Computed values

RhAlF6 (space group P21/c)
functional: DFT-r2SCAN
incompressibility: 59 GPa

In2Ni2O7 (space group P-1)
functional: DFT-HSE06
calculated direct band gap: 1.25 eV

V10Mg11O21 (space group P-3m1)
functional: DFT-r2SCAN
formation energy: -2.61 eV per atom

Ga2InTe3 (space group C2/m)
functional: the study of doping limits (r2SCAN+rVV10, against HSE06's band edges)
p-type doping limit above the VBM: -0.65 eV

L10-ordered GaMn
functional: DFT-r2SCAN
maximum on-site magnetic moment: 3.44 Bohr magnetons
Js: 0.00 T
magnitude of the spin polarisation of the Fermi-level density of states: 0.00 %
energetic preference for ferromagnetism over the lowest-lying alternative ordering: -73 meV per magnetic atom
experiment: GaMn (L1_0, P4/mmm): saturation magnetisation = 0.78 T

LaTlGe2O6 (space group C2/c)
functional: DFT-r2SCAN
ρ: 6.05 g/cc
energy relative to competing phases: 51 meV atom⁻¹
cohesive energy: 5.26 eV per atom

SnHgAg2TeSe3 (space group Cm)
functional: DFT-HSE06
calculated bandgap: 0.26 eV

GaZnCuSrS4 (space group P31), P incorporated on the S sublattice (P_S)
functional: the study of a defect (r2SCAN, against HSE06's band edges)
ΔHf of the defect at EF = E_VBM + Eg/2 in its most favorable growth limit: 1.23 eV

MgCd2ZnS4 (space group I-4)
functional: r2SCAN+rVV10
ρ: 4.03 g/cc
energy relative to competing phases: 21 meV atom⁻¹
cohesive energy: 3.35 eV per atom

cadmium hafnate (space group R3c)
functional: DFT-r2SCAN
shear modulus G: 80 GPa
modulus of elasticity: 210 GPa

NiLuB4 (space group Pbam)
functional: DFT-r2SCAN
incompressibility: 211 GPa

SnNi4Ca (1 0 0) surface (space group F-43m)
functional: DFT-r2SCAN
remark: on (100), with the saddle 0.14 eV below the gas
dissociative adsorption barrier of gas-phase NH3 (r2SCAN): 0.00 eV

Cs2GeAs2 (space group Ibam)
functional: DFT-HSE06
calculated bandgap: 1.55 eV

cobalt monogermanide (0 1 1) surface (space group Pnma), slab: large
functional: DFT-r2SCAN
r2SCAN-calculated hydrogen adsorption energy ΔE_H: -0.43 eV
r2SCAN-calculated sulfur adsorption energy ΔE_S: -1.32 eV
hydrogen adsorption energy minus sulfur adsorption energy with the r2SCAN meta-GGA functional: 0.89 eV

Al2InScO6 (space group R3)
functional: DD-RSH-CAM with spin-orbit coupling
calculated Eg^dir − Eg (DD-RSH-CAM): 0.09 eV

2H-silver aluminum oxide, neutral O vacancy (V_O)
functional: DFT-PBEsol
change in net magnetic moment per vacancy: 0.00 Bohr magnetons